V$_{2}$N in P$\bar{3}$1m, Ag dissolved, rich limits from the elemental reference phases or the onset of spontaneous vacancy formation, neglecting secondary compound phases by optB86b-vdW on r2SCAN geometries (remark: not checked against measurements) → equilibrium activation energy for diffusion by the interstitial mechanism, relative to its most stable site (V-rich limit) 4.02 eV, equilibrium activation energy for diffusion by the interstitial mechanism, relative to its most stable site (N-rich limit) 5.66 eV
TiSi$_{2}$ in Fddd, Re dissolved, rich limits from the elemental reference phases or the onset of spontaneous vacancy formation, neglecting secondary compound phases by PBEsol on r2SCAN geometries (remark: not checked against measurements) → equilibrium activation energy for diffusion by the interstitial mechanism, relative to its most stable site (Ti-rich limit) 3.69 eV, equilibrium activation energy for diffusion by the interstitial mechanism, relative to its most stable site (Si-rich limit) 5.70 eV
WN in Pm$\bar{3}$m, Na dissolved, rich limits from the elemental reference phases or the onset of spontaneous vacancy formation, neglecting secondary compound phases by PBEsol on r2SCAN geometries (remark: not checked against measurements) → equilibrium activation energy for diffusion by the interstitial mechanism, relative to its most stable site (W-rich limit) 6.94 eV, equilibrium activation energy for diffusion by the interstitial mechanism, relative to its most stable site (N-rich limit) 6.94 eV
TiSi in Pnma, Sn dissolved, rich limits from the elemental reference phases or the onset of spontaneous vacancy formation, neglecting secondary compound phases by RPBE on r2SCAN geometries (remark: not checked against measurements) → equilibrium activation energy for diffusion by the interstitial mechanism, relative to its most stable site (Ti-rich limit) 7.20 eV, equilibrium activation energy for diffusion by the interstitial mechanism, relative to its most stable site (Si-rich limit) 5.73 eV